[DFT-r2SCAN] Zr2ZnAl (Amm2), (010) surface, 8.4 Å film: work function = 3.32 eV
[DFT (LDA)] CaMgGa₂ (Fm3̄m, no. 225), (110) slab, 4.9 Å film (remark: doubtful): work function = 2.78 eV
[r2SCAN+rVV10] HfRhNiZn (I4̄m2, no. 119), (100) slab, 10.1 Å film: work function = 4.39 eV
[DFT-PBEsol] Ti₄MnIr, (110) slab, about 8 Å thick, with Pt for the outermost Ir: work function = 4.33 eV
[DFT-r2SCAN] Ni₂Cu₄Al (R3m, no. 160), (112̄0) slab, 3.8 Å film: work function = 4.42 eV
[DFT-r2SCAN] La3Pt2Cu4, (001) film, about 8 Å thick ({10-11} on the underlying hexagonal axes), with Au for the outermost Cu: work function = 3.34 eV
[DFT-r2SCAN] SrCuSn₂ (Cmcm, no. 63), (001) slab, 6.8 Å film: work function = 4.03 eV
[AM05] VRh2, (100) film, about 10 Å thick, with Cu for the outermost Rh: work function = 4.32 eV
[DFT-r2SCAN] BaCaGe (Pnma, no. 62), (100) slab, 8.5 Å film: work function = 3.50 eV
[DFT-r2SCAN] Nb₅Ir₄Rh (P4/mmm, no. 123), (101) slab, 11.2 Å film: work function = 4.15 eV
[DFT-r2SCAN] FeIr₂Ni₈ (C2/m, no. 12), (110) slab, 10.3 Å film (remark: doubtful): work function = 4.74 eV
[DFT-r2SCAN] CrIr₃ (Pmmn, no. 59), (001) slab, 9.3 Å film: work function = 5.24 eV
[DFT-r2SCAN] Sc₅Ru₄Pt (P4/mmm, no. 123), (101) slab, 12.5 Å film: work function = 3.41 eV
[DFT-PBEsol] Y3Cu2In3 (P-62m), (10-10) surface, 6.5 Å film: work function = 3.33 eV
[mBEEF] CaCo₄Sn₆ (I4̄2m, no. 121), (001) slab, 9.3 Å film: work function = 4.79 eV
[SG4] Li₂CuSn₂ (I4₁/amd, no. 141), (101) slab, 8.6 Å film: work function = 3.56 eV
[DFT-PBEsol] Fe₇Pt₆ (R3̄m, no. 166), (101̄1) slab, 8.1 Å film: work function = 4.94 eV
[DFT-PBEsol] Ir₂PdGa₃ (P4/mmm, no. 123), (101) slab, 14.0 Å film: work function = 4.45 eV
[vdW-DF] ZrNiGe half-Heusler, (110) slab, 10.3 Å film: work function = 3.57 eV
[DFT-HSE06] UCuGe (P6̄m2, no. 187), (112̄0) slab, 4.1 Å film (remark: doubtful): work function = 4.19 eV
[DFT-r2SCAN] VMnRuCo (F-43m), (110) surface, 8.2 Å film (remark: doubtful): work function = 4.70 eV
[DFT (LDA)] YCoGe₂ (Cmcm, no. 63), (100) slab, 6.1 Å film: work function = 3.99 eV
[DFT-HSE06] Ti₃MnPd₄ (P4/mmm, no. 123), (110) slab, 8.7 Å film: work function = 4.29 eV
[vdW-DF-C09] CaHfIr (P4/nmm, no. 129), (100) slab, 4.5 Å film: work function = 1.86 eV